Calculated properties

We ran r2SCAN+SOC on AlGa3BSb5 (R3m) and found that its density of states N(E) averaged over approximately E_F ± 0.2 eV is 0.020 states/eV per atom.